Computed values

## SiO₂(101) (α-cristobalite, 4.9 single silanols/nm²), band of the Hf-O stretch of OH bonded to Hf (one mode per cell) at the reacting site before the step Hf-O-H* + Ti(OMe)4 → Hf-O-Ti(OMe)3* + MeOH (earlier: HfCl4 binds at O-H and loses Cl as HCl, then H2O replaces the grafted group's Cl with OH, releasing HCl (three times)), 1.6 nm² cell
r2SCAN+rVV10 results
remark: such values missed their lab check in r2SCAN+rVV10; less sure, as it couples to atoms that were held
ν̃_harm: 702 1/cm
ν̃_harm with H replaced by ²H: 678 1/cm